Simulation summary

Sr2CuNpS5 (space group Cmc21, orthorhombic) by r2SCAN shifted to the HSE06 gap -> refractive index n (λ → ∞) 3.14, electronic contribution to the dielectric constant 9.84, optical constant n at 589 nm 2.40, Δn(λ → ∞) 0.373, Δn(589 nm) 0.100, direct-transition absorption onset at α = 1 × 10⁴ cm⁻¹ 0.79 eV
LaAg3Sn2 (space group C2/m, monoclinic) by DFT-r2SCAN -> unscreened plasma energy of the conduction electrons 3.63 eV, minimum Drude plasma frequency over polarization directions 2.70 eV, lowest-energy plasmon 11.66 eV, opaque-surface solar absorptance α_sol 43 %, fraction of daylight transmitted by a 10-nm-thick film 22 %, width of the energy range where the principal components of Re ε differ in sign 0.00 eV